We ran SevenNet-0 (machine-learned potential) on yttrium scandium indium nitride (YScIn2N4) (No. 8) and found that its lowest optical-branch frequency at the BZ center (negative for an imaginary mode) is 107.8 1/cm. We ran PET-OMat-S (machine-learned potential) on hafnium vanadium oxide (HfVO4) (No. 7) and found that its lowest optical-branch frequency at the BZ center (negative for an imaginary mode) is 121.1 1/cm. We ran PET-OMat-S (machine-learned potential) on FeCoNi2 (Pmm2) and found that its lowest optical-branch frequency at the BZ center (negative for an imaginary mode) is 121.5 1/cm. When rubidium palladium silver fluoride (Rb2PdAgF6) (No. 139) is calculated with PET-MAD-S 1.6 (machine-learned potential), the lowest optical-branch frequency at the BZ center (negative for an imaginary mode) is 49.85 1/cm. We ran DFT (PBE) on the Fe-Co-Ni compound Fe2CoNi (No. 123) and found that its lowest optical-branch frequency at the BZ center (negative for an imaginary mode) is 170.4 1/cm. When Nb4V2C3 (C2/m) is calculated with MACE-MPA-0 (machine-learned potential), the lowest optical-branch frequency at the BZ center (negative for an imaginary mode) is 131.5 1/cm. We ran DFT (PBEsol) on YScInN3 (I4mm) and found that its lowest optical-branch frequency at the BZ center (negative for an imaginary mode) is 96.60 1/cm. When osmium platinum oxide (OsPtO4) (No. 65) is calculated with MACE-MPA-0 (machine-learned potential), the lowest optical-branch frequency at the BZ center (negative for an imaginary mode) is 99.31 1/cm. We ran DFT (PBEsol) on Ti2CO (No. 166) and found that its lowest optical-branch frequency at the BZ center (negative for an imaginary mode) is 247.6 1/cm. We ran PET-OMat-S+D3(BJ) (machine-learned potential) on In6Se5S (Cm) and found that its lowest optical-branch frequency at the BZ center (negative for an imaginary mode) is 34.39 1/cm. We ran PET-OMAD-S (machine-learned potential) on tungsten molybdenum carbide (WMoC) (No. 156) and found that its lowest optical-branch frequency at the BZ center (negative for an imaginary mode) is 145.6 1/cm. We ran DFT (PBEsol) on BaSeS3 (P21/m) and found that its lowest optical-branch frequency at the BZ center (negative for an imaginary mode) is 10.13 1/cm. We ran DFT (PBE) on Be3ZnS2Te2 (No. 160) and found that its lowest optical-branch frequency at the BZ center (negative for an imaginary mode) is 56.93 1/cm. When the Pd-Ni compound PdNi (No. 12) is calculated with EAM (force field), the lowest optical-branch frequency at the BZ center (negative for an imaginary mode) is 85.77 1/cm. We ran PET-OMat-S (machine-learned potential) on La2PtAu (Amm2) and found that its lowest optical-branch frequency at the BZ center (negative for an imaginary mode) is 57.44 1/cm. When ordered PdGe0.5Si0.5 (No. 31) is calculated with PET-OMAD-S (machine-learned potential), the lowest optical-branch frequency at the BZ center (negative for an imaginary mode) is 94.58 1/cm. We ran PET-OMAD-S (machine-learned potential) on titanium tantalum carbide (TiTaC) (No. 74) and found that its lowest optical-branch frequency at the BZ center (negative for an imaginary mode) is 131.5 1/cm. We ran PBE+D3 on Ge2CO2 (I-4m2) and found that its lowest optical-branch frequency at the BZ center (negative for an imaginary mode) is 169.2 1/cm. When GaAl4P4As (No. 160) is calculated with PET-MAD-S 1.6+D3(BJ) (machine-learned potential), the lowest optical-branch frequency at the BZ center (negative for an imaginary mode) is 58.08 1/cm. When the Co-Cu-Al compound CoCuAl3 (No. 156) is calculated with EAM (force field), the lowest optical-branch frequency at the BZ center (negative for an imaginary mode) is 105.7 1/cm. When zirconium tin selenide (ZrSnSe4) (No. 74) is calculated with PET-MAD-S 1.6 (machine-learned potential), the lowest optical-branch frequency at the BZ center (negative for an imaginary mode) is 36.57 1/cm. When ordered Cd0.2Zn0.8S (No. 119) is calculated with Stillinger-Weber (force field), the lowest optical-branch frequency at the BZ center (negative for an imaginary mode) is 55.95 1/cm. When ordered In0.5Ga0.5Bi (No. 156) is calculated with MACE-MPA-0 (machine-learned potential), the lowest optical-branch frequency at the BZ center (negative for an imaginary mode) is 28.77 1/cm. We ran MACE-MPA-0+D3(BJ) (machine-learned potential) on Bi2Sb2Se3Te3 (Cm) and found that its lowest optical-branch frequency at the BZ center (negative for an imaginary mode) is 38.77 1/cm.